VClBr3 (space group Pmn21) | DFT-LDA | magnetic moment per atom 0.20 μB/atom
CuRhZrSc (space group F$\bar{4}$3m, No. 216), +2.25% (001) biaxial strain | DFT (PBEsol) | volume per atom 17.0 Å3/atom
InCd$_2$LiTe$_3$Se (space group Cm, No. 8) | HSE06 hybrid DFT | computed band gap 1.86 eV
NbFr$_2$SeI$_5$ (space group I4mm, No. 107) | DFT (PBEsol) | volume per atom 40.5 Å3/atom
Ag3Cu (space group P63/mmc) | HSEsol+SOC | density of electronic states g(E) within roughly 0.2 eV on either side of the Fermi level 0.253 states/eV per atom
InSb$_3$Se$_3$Te$_3$ (space group Pm, No. 6) | rVV10 | bulk elastic modulus 35 GPa
Ba2Zn3 (space group C2/m) | DFT (PBEsol) | volume per atom 27.9 Å3/atom
CdZnAg$_2$ (space group I$\bar{4}$m2, No. 119) | r2SCAN meta-GGA (remark: doubtful) | c-axis resistivity–mean free path product 12.92 10⁻¹⁶ Ω m²
TiSiC2 (space group P3m1) | r2SCAN meta-GGA (remark: doubtful: it includes the strain energy of another functional's geometry) | formation energy -0.26 eV/atom
Fe5Pt (space group Cmmm) | PBEsol+DMFT | largest local d moment surviving at long times in the paramagnet 2.253 μB | highest instantaneous on-site magnetic moment of the d electrons 2.605 μB
Cu2HgPbSe2Te2 (space group Fmm2) | PET-OMAD-S (machine-learned potential) | frequency of the lowest Γ-point optical mode (negative values denote imaginary frequencies) 33.74 cm^-1
Zn$_5$Cd$_3$S$_8$ (space group P3m1, No. 156), in the unit cell of Mg$_3$Zn$_5$S$_8$ | r²SCANh | computed direct gap E$_g$,dir 2.600 eV